First-principles data

PBEsol run on hydroxylated α-cristobalite SiO2(101) (single silanols, 4.9 OH/nm²), band of the antisymmetric Si-O stretch of O bonded to two Si (one mode per cell) at the reacting site after the step O-SiMe3* + SiH2(NEt2)2 → O-SiH2(NEt2)* + SiMe3(NEt2) (earlier: SiMe3(NMe2) binds at O-H and loses NMe2 as HNMe2), cell area 1.6 nm² (remark: the product may have lower forms) finished: average length of the stretching bonds = 1.627 angstrom
r2SCAN+rVV10 run on hydroxylated (001)-oriented monoclinic HfO2 surface with 7.6 × 10¹⁴ bridging OH/cm², band of the O-H stretch of weakly hydrogen-bonded OH bonded to two Hf (one mode per cell) at the reacting site before the step O-H* + (O)2HfCl2* → (O)3HfCl* + HCl (earlier: HfCl4 binds at O-H and loses Cl as HCl, then the grafted group loses Cl as HCl to another O-H; one surface proton had also moved), cell area 1.1 nm² finished: average length of the stretching bonds = 0.962 angstrom, Cartesian interatomic force constant along the bond = 49.1 eV/Å², hydrogen-to-chlorine distance in the hydrogen bond = 2.51 angstrom